First-principles data

HfAg$_{2}$Br$_{5}$I (I4mm, #107) by rev-vdW-DF2 → onset of strong absorption (10 per μm) 2.535 eV, reflectance at 589 nm 19.58 %, refractive index at 589 nm 2.577, extinction coefficient at 589 nm 0.151, refractive index at 193 nm 1.835, extinction coefficient at 193 nm 1.074